Calculated properties

clean ruthenium (0001) surface, bis(cyclopentadienyl)cobalt adsorbed on a full inhibitor layer of acetic acid (bound by AcOH → C2H3O2* + ½ H2; 7.6 per nm²), A = 1.57 nm² per cell / transition-state theory on optB88-vdW//r2SCAN+rVV10 (remark: not checked against measurements; with estimated vibrations) / log10 of the rate constant of molecular desorption in s⁻¹ (150 °C): 12.4
hydroxylated monoclinic HfO2(-111) surface with 2.3 terminal and 2.3 bridging OH groups per nm², bis(ethylcyclopentadienyl)ruthenium adsorbed on a full inhibitor layer of aniline (bound by aniline + OH* → C6H6N* + H2O; 4.6 per nm²), less one molecule per cell,, A = 1.31 nm² per cell / transition-state theory on r2SCAN+rVV10 (remark: not checked against measurements; with estimated vibrations) / Arrhenius activation energy of molecular desorption (250 °C): 0.70 eV / log10 of the prefactor of molecular desorption in s⁻¹ (250 °C): 18.2 / log10 of the rate constant of molecular desorption in s⁻¹ (150 °C): 9.8 / log10 of the rate constant of molecular desorption in s⁻¹ (250 °C): 11.5 / log10 of the rate constant of molecular desorption in s⁻¹ (350 °C): 12.5
a-SiO2 with a surface OH coverage of 4.1 per nm², bis(N,N'-diisopropylacetamidinato)manganese adsorbed on a full inhibitor layer of (dimethylamino)trimethylsilane (bound by SiMe3(NMe2) + H* → SiC3H9* + C2H7N; 2.8 per nm²), less one molecule per cell,, A = 1.45 nm² per cell / r2SCAN+rVV10 (remark: not checked against measurements; crowded by its periodic images; one patch of a glass that a learned potential made; the slab has a lower form) / molecular adsorption energy (negative if bound): -0.90 eV
clean tungsten (110) surface, reaction MoO2Cl2 → MoOCl2* + O* at a full inhibitor layer of aniline (bound by aniline → C6H6N* + ½ H2; 2.7 per nm²), 1.48 nm² supercell, gas pressure 10 Pa / transition-state theory on r2SCAN+rVV10 (remark: not checked against measurements; a higher saddle may lie on the way; from a constrained structure, not a true saddle; other bonds change too; with estimated vibrations) / log10 of the reverse rate constant in s⁻¹ (400 °C): 10.8 / log10 of the forward rate per site in s⁻¹, ignoring the reverse reaction (400 °C): 4.2
bare TiN(100) slab, reaction [C2H5S]* + MoCl5 → Cl* + [C2H5S]MoCl4* at a full inhibitor layer of diethyl sulfide (bound by Et2S → C2H5S* + C2H5*; 2.2 per nm²), A = 1.78 nm² per cell / r2SCAN+rVV10 (remark: not checked against measurements; in the adsorbed product the ligand only bridges to the surface; other bonds change too) / reaction energy (from the separated reactants to the adsorbed products): -3.45 eV